Calculated properties

Compound; Symmetry; Case; Functional; Volume [Å³ per atom]
MgSe; #160; -; r2SCAN meta-GGA; 26.2
Li₂HgBr₄; #121; at a pressure of 1.5 GPa; r2SCAN meta-GGA; 26.8
YAgO₂; #194; at a pressure of 12 GPa; CHGNet 0.3.0 (machine-learned potential); 15.4
SrCa₃Pt; #221; -; r2SCAN+rVV10; 37.2
eta-Mn₃N₂; #139; [001] axis strained uniaxially by -2.4%; HSE06 hybrid DFT; 11.1
Cs2GeCl5I; I4mm; -; r2SCAN meta-GGA; 33.3
Ti6GaO; R-3; -; DFT (PBEsol); 14.7
Sr₃OTe₂; #164; -; TM; 29.2
ordered TiVGe₀.₅Si₀.₅; #99; -; MACE-MPA-0 (machine-learned potential); 14.7
HfCuGa; P-6m2; -; optB88-vdW; 16.3
MoRu₇; #35; -; PET-OMat-S (machine-learned potential); 14.0
RbTlS; R3m; -; r2SCAN meta-GGA; 34.4
Ca₂SnS₃; #164; -; r2SCAN meta-GGA; 23.9
Ir₂Rh; #71; -; r2SCAN meta-GGA; 14.1
ordered Hf₀.₅Ti₀.₅Ge₂; #38; under biaxial strain of -2.4% in the (001) plane; DFT (PBEsol); 16.1
ZrTiGe2O8; Immm; at 5 GPa; rigid-ion Morse (force field); 10.3